* ordered Mg0.25Hg0.25Zn0.5S [P3m1, no. 156], Sb dopant on a S site (next to 3 Hg and 1 Zn), 1-in-16 replacement: mBJ (remark: doubtful: the moment doesn't fit the electron count, so bands are partly filled on this k-mesh) total spin magnetic moment of the cell 0.778 μB, largest local spin magnetic moment μ_spin 0.187 μB
* ordered Mg0.5Cd0.5In2O4 [F-43m, no. 216], neutral O-site vacancy (next to 1 Cd and 3 In), 28-atom cell, chemical potentials of the pure elements: LDA (remark: doubtful: it includes the strain energy of another functional's geometry) formation energy 4.2 eV
* HfZr2N3 [I4/mmm]: MACE-MPA-0 (machine-learned potential) lowest zone-center optical phonon frequency (negative if imaginary) 106.6 cm^-1
* C1 Mo1 W1 [I-4m2, no. 119], (100)-oriented surface, 8.6 Å slab: GGA-PBE mean nearest-neighbour distance 2.082 Å, film thickness t from the outermost nuclear positions 6.797 Å, minimum distance between any two atoms 2.011 Å